Calculated properties

## Ga8PAs6Sb (#6), Bi-for-As substitution (Bi_As) (site 6 of 6), substituted fraction x = 1/12
LDA results
calculated gap between the highest occupied and lowest unoccupied levels: 0.070 eV

## barium nickelate (#186), Ag-for-Ni substitution (Ag_Ni), substituted fraction x = 1/6
optB86b-vdW results
total spin magnetic moment of the cell: 0.999 Bohr magnetons
maximum spin magnetic moment on a single atom: 0.287 Bohr magnetons

## ZrPd12Bi3 (#123), neutral Pd vacancy (V_Pd) (site 3 of 5), cell size N_atoms = 32
PBEsol results
remark: doubtful: the average over energy may be far from the value at the Fermi level itself, and can even change the other way
density of states within about 0.4 eV of the Fermi energy: 0.518 states/eV per atom

## Hf2Fe2IrRhAl2 (#115)
N12 results
mean atomic volume: 14 Å³/atom

## fcc platinum
r2SCAN+SOC results
density of states within about 0.2 eV of the Fermi energy: 1.592 states/eV per atom
average band velocity magnitude at EF: 4.080 10⁵ m/s

## chalcopyrite copper indium sulfide, vanadium-for-In substitution, substituted fraction x = 1/8
PBEsol+DMFT results
largest persistent d-electron local moment in the paramagnet: 2.113 Bohr magnetons
maximum short-time (τ = 0) d-shell moment: 2.419 Bohr magnetons

## A15 Mo3Ge (Pm-3n), Zn substituting for Ge, 1 in 8
HISS results
density of states within about 0.4 eV of the Fermi energy: 0.375 states/eV per atom

## Au13Cu3 (#38), neutral Au vacancy (V_Au) (site 6 of 7), copper-rich, 32 atoms/cell
PBEsol results
energy of formation: 0.7 eV

## HfZr3CN3 (P4mm), neutral Zr-on-Hf antisite, 32-atom cell, from the pure elements
LDA results
remark: doubtful: it includes the strain energy of another functional's geometry
energy of formation: 0.0 eV

## Co3Pt (I4/mmm), (100) surface, 3.6 Å film
r2SCAN results
remark: doubtful: it includes the strain energy of another functional's geometry
surface energy: 2.2 J/m2

## PdCuGaO4 (#74), neutral Cu antisite on the Pd site (Cu_Pd), pure-element reservoirs, 28-atom supercell
MS-B86bl results
remark: doubtful: it includes the strain energy of another functional's geometry
energy of formation: -0.3 eV

## HfGeS (#129), (100) face, slab thickness = 9.0 Å
HSE06 results
density of states within about 0.2 eV of the Fermi energy: 0.222 states/eV per atom